Task: estimate the DFT-r2SCAN result for Li$_{5}$O$_{5}$Ta (C2/m) (remark: doubtful).
Answer: reciprocal of the direction-averaged inverse hole effective mass 1.843 m₀